amorphous oxide with a metal composition of In:Ga:Zn = 2:1:1, hydroxyl's O at interstitial H (charge +1) by r2SCAN with a full core hole (remark: such values missed their lab check; a learned potential made the glass; some sites aren't minima in HSE06; some sites include a lasting rearrangement of the glass) → first-moment (centroid) shift ΔE of the O K-edge absorption versus the same atom in the defect-free host, mean for 16 sites 0.98 eV, ΔE_centroid (O K-edge XAS, same atom with defect minus without, min over 16 sites) 0.72 eV, first-moment (centroid) shift ΔE of the O K-edge absorption versus the same atom in the defect-free host, highest of 16 sites 1.25 eV, O K-edge NEXAFS centroid shift scatter (1σ, N = 16 sites) 0.16 eV
amorphous oxide with a metal composition of In:Ga:Zn = 2:2:1, hydroxyl's O at interstitial H (charge +1) by r2SCAN with half a core hole (remark: such values missed their lab check; a learned potential made the glass; some sites include a lasting rearrangement of the glass) → first-moment (centroid) shift ΔE of the O K-edge absorption versus the same atom in the defect-free host, mean for 16 sites 1.33 eV, ΔE_centroid (O K-edge XAS, same atom with defect minus without, min over 16 sites) 1.04 eV, first-moment (centroid) shift ΔE of the O K-edge absorption versus the same atom in the defect-free host, highest of 16 sites 1.75 eV, O K-edge NEXAFS centroid shift scatter (1σ, N = 16 sites) 0.19 eV, shift of the intensity-weighted mean energy of the oxygen K-edge absorption from the same atom's defect-free value, averaged across the 3 sites where the absorber is bound to 1 Ga and 1 Zn 1.18 eV, shift of the intensity-weighted mean energy of the oxygen K-edge absorption from the same atom's defect-free value, averaged across the 3 sites where the absorber is bound to 1 In and 1 Ga 1.49 eV
amorphous InGaZnO4 of low density (5.53 g/cm³), hydroxyl's O at interstitial H (charge +1) by r2SCAN with a full core hole (remark: such values missed their lab check; a learned potential made the glass; some sites aren't minima in HSE06; some sites include a lasting rearrangement of the glass) → first-moment (centroid) shift ΔE of the O K-edge absorption versus the same atom in the defect-free host, mean for 16 sites 0.88 eV, ΔE_centroid (O K-edge XAS, same atom with defect minus without, min over 16 sites) 0.55 eV, first-moment (centroid) shift ΔE of the O K-edge absorption versus the same atom in the defect-free host, highest of 16 sites 1.31 eV, O K-edge NEXAFS centroid shift scatter (1σ, N = 16 sites) 0.24 eV
amorphous oxide with a metal composition of In:Ga:Zn = 5:1:6, O atom (of those within 4 Å) whose 1s level changes most at an O vacancy (charge +2) by r2SCAN with a full core hole (remark: such values missed their lab check; a learned potential made the glass; some sites aren't minima in HSE06; some sites include a lasting rearrangement of the glass) → first-moment (centroid) shift ΔE of the O K-edge absorption versus the same atom in the defect-free host, mean for 16 sites -0.08 eV, ΔE_centroid (O K-edge XAS, same atom with defect minus without, min over 16 sites) -0.41 eV, first-moment (centroid) shift ΔE of the O K-edge absorption versus the same atom in the defect-free host, highest of 16 sites 0.20 eV, O K-edge NEXAFS centroid shift scatter (1σ, N = 16 sites) 0.19 eV
amorphous oxide with a metal composition of In:Ga:Zn = 1:2:1, O atom (of those within 4 Å) whose 1s level changes most at an O vacancy (charge 0) by LAK with a full core hole on r2SCAN geometries (remark: such values missed their lab check; a learned potential made the glass; some sites include a lasting rearrangement of the glass) → first-moment (centroid) shift ΔE of the O K-edge absorption versus the same atom in the defect-free host, mean for 16 sites 0.01 eV, ΔE_centroid (O K-edge XAS, same atom with defect minus without, min over 16 sites) -0.38 eV, first-moment (centroid) shift ΔE of the O K-edge absorption versus the same atom in the defect-free host, highest of 16 sites 0.76 eV, O K-edge NEXAFS centroid shift scatter (1σ, N = 16 sites) 0.26 eV, shift of the intensity-weighted mean energy of the oxygen K-edge absorption from the same atom's defect-free value, averaged across the 4 sites where the absorber is bound to 2 Ga and 1 Zn -0.12 eV, shift of the centroid of the O K-edge absorption (relative to the same atom without the defect, mean over the 4 sites where it's bonded to 1 In, 1 Ga and 1 Zn) 0.25 eV